[DD-RSH-CAM] hexagonal La2O3, substitutional bismuth impurity at the lanthanum site (remark: this charge state isn't settled): dNN(Bi–O) at q = -2 = 2.36 Å, Bi off-site displacement, q = -2 = 0.26 Å
[DD-RSH-CAM] normal spinel Al2MgO4, substitutional bismuth impurity at the aluminum site: dNN(Bi–O) at q = +2 = 2.03 Å, Bi off-site displacement, q = +2 = 0.01 Å, dNN(Bi–O) at q = +1 = 2.15 Å, Bi off-site displacement, q = +1 = 0.01 Å, dNN(Bi–O) at q = 0 = 2.25 Å, Bi off-site displacement, q = 0 = 0.00 Å
[DFT-HSE06] orthorhombic ordered Mg0.5Zn0.5O in Pmc21, No. 26, substitutional bismuth impurity at the magnesium site, an ordered alloy: dNN(Bi–O) at q = +1 = 2.18 Å, Bi off-site displacement, q = +1 = 0.05 Å